Computed values

Formula & System & Functional & Remark & Interatomic distance between bonded O and Si atoms [angstrom] & O–Si bond length to the adsorbate [angstrom] \\
\hline
OH-terminated α-cristobalite SiO₂(101) bearing 4.9 single Si–OH groups per square nanometer & surface O atom (bonded to Si, and to Si of the adsorbate; 0.3 Å below the adsorbate-free surface's top heavy atom) beside the adsorbed product of the step O-SiH3* + O3 → O-SiH2(OOOH)* (earlier: SiH3(NiPr2) binds at O-H and loses NiPr2 as HNiPr2), coverage 0.61 per nm² & r²SCAN+rVV10 & the product may have lower forms & 1.62 & 1.63 \\